Simulation summary

| Crystal | Symmetry | Functional | Calculated lowest direct band-to-band transition energy minus band gap in DD-RSH-CAM [eV] |
|---|---|---|---|
| Be5Se3S2 | #36 | DD-RSH-CAM with spin-orbit coupling | 0.16 |
| LiSi2N3 | #36 | DD-RSH-CAM | 0.45 |
| TeO2 | #152 | DD-RSH-CAM with spin-orbit coupling | 0.14 |
| BiSbS2Cl2 | #26 | DD-RSH-CAM with spin-orbit coupling | 0.00 |
| Bi2Sr2Ba2O9 | #164 | DD-RSH-CAM with spin-orbit coupling | 0.00 |
| defect chalcopyrite Al2ZnSe4 | - | DD-RSH-CAM with spin-orbit coupling | 0.00 |
| SrBaPI | #166 | DD-RSH-CAM with spin-orbit coupling | 0.00 |
| NaAgS | Cmcm | DD-RSH-CAM with spin-orbit coupling | 0.79 |
| AgBaAs | #194 | DD-RSH-CAM with spin-orbit coupling | 0.00 |
| Li3Al2H8(BH4) | Pnma | DD-RSH-CAM | 0.06 |
| Ga4SeS5 | #25 | DD-RSH-CAM with spin-orbit coupling | 0.00 |
| Be2KH5 | #5 | DD-RSH-CAM | 0.79 |
| Al2BaSe4 | #125 | DD-RSH-CAM with spin-orbit coupling | 0.18 |
| KSiBO4 | #159 | DD-RSH-CAM | 0.00 |
| CaCsCl3 | #140 | DD-RSH-CAM with spin-orbit coupling | 0.00 |
| PbB2O3F2 | P31m | DD-RSH-CAM with spin-orbit coupling | 0.23 |
| ZnGa2GeAs4 | I-4 | DD-RSH-CAM with spin-orbit coupling | 0.02 |
| AlLuCs2O4 | #82 | DD-RSH-CAM with spin-orbit coupling | 0.00 |
| SnCs2TeS2 | #12 | DD-RSH-CAM with spin-orbit coupling | 0.07 |
| Mg2Lu5Li5O12 | #22 | DD-RSH-CAM with spin-orbit coupling | 0.00 |
| Be2CaNaF7 | #33 | DD-RSH-CAM | 0.00 |
| CsLiZn2Br6 | I4/mcm | DD-RSH-CAM with spin-orbit coupling | 0.00 |
| AgLi2I3 | #164 | DD-RSH-CAM with spin-orbit coupling | 0.39 |
| Hg2LiCsBr6 | #1 | DD-RSH-CAM with spin-orbit coupling | 0.00 |
| BeNaSb | #194 | DD-RSH-CAM with spin-orbit coupling | 0.82 |
| K2SiF6 | #164 | DD-RSH-CAM | 0.01 |
| SrBaK2As2 | #11 | DD-RSH-CAM with spin-orbit coupling | 0.05 |
| PbCa2Cl6 | #189 | DD-RSH-CAM with spin-orbit coupling | 0.51 |
| monoclinic Ga2Se3 | - | DD-RSH-CAM with spin-orbit coupling | 0.00 |
| GaAgGeSe4 | #82 | DD-RSH-CAM with spin-orbit coupling | 0.00 |
| Na3KH4 | #221 | DD-RSH-CAM | 0.64 |
| scheelite-type ReKO4 | - | DD-RSH-CAM with spin-orbit coupling | 0.00 |